Simulation summary

crystal & space group & system & method & remark & result \\
\hline
L10 IrTa & - & niobium on the tantalum site (Nb_Ta), 12.5% Nb doping & HSE06 & - & D(E) averaged from about 0.4 eV below to about 0.4 eV above EF 0.461 states/eV per atom \\
Ti2Ru & Cmcm & neutral Ti-on-Ru antisite, 36-atom cell & HISS & - & D(E) averaged from about 0.4 eV below to about 0.4 eV above EF 0.486 states/eV per atom \\
CuSSb(010) & Pnma & d_slab = 4.0 Å & SevenNet-0 (machine-learned potential) & - & surface energy γ 0.25 J m⁻² \\
MoS2Se2W & P2/m & 2D form, number of layers: 3 & rVV10 & doubtful & E_vac − E_CBM 4.71 eV \\
AuClCsRb & R3m & - & r2SCAN & - & CBM effective mass 0.46 m_0 \\
Sn2Se3 & Cc & neutral Sn vacancy (4-fold site), 30-atom cell, Se-rich & r²SCAN+SOC & doubtful: it includes the strain energy of another functional's geometry & E_f 0.66 eV \\
Fr2H4Mg & I4/mmm & neutral interstitial hydrogen (H_i), supercell size: 35 atoms, reference: pure elements & BLYP & doubtful: it includes the strain energy of another functional's geometry & E_f 2.53 eV \\
FeCoNi3 & I4mm & (110) surface, 5.2 Å film & PET-OMat-S (machine-learned potential) & - & surface energy γ 2.46 J m⁻² \\
In3Al2N2P3 & Imm2 & (100) surface, 7.5 Å film & vdW-DF2 & - & E_vac − E_CBM 4.51 eV \\
O6Ru2Sr(10-11) & P6_3/mcm & d_slab = 4.1 Å & PBEsol & - & E_vac − E_CBM 5.38 eV \\
ScAsTe & Pnma & - & MS1 & doubtful: the gap is so narrow that the bands may be inverted & CBM effective mass 0.16 m_0 \\
YNb2O6 & C2/m & - & r²SCAN+D3(BJ) & - & E_f -3.14 eV per atom \\
As2BaNiZn & I-4m2 & - & vdW-DF & - & D(E) averaged from about 0.2 eV below to about 0.2 eV above EF 0.586 states/eV per atom \\
Ga2AlP3 & F222 & - & SevenNet-0 (machine-learned potential) & - & volume 16.5 Å³/atom \\
Mg2PdSn2(101) & I4_1/amd & d_slab = 9.1 Å & mBEEF & - & E_vac − EF 3.95 eV \\
Cl2Cs2F4Hf & C2/m & neutral chlorine vacancy (V_Cl), supercell size: 36 atoms, reference: pure elements & HSE06 & - & E_f 4.45 eV \\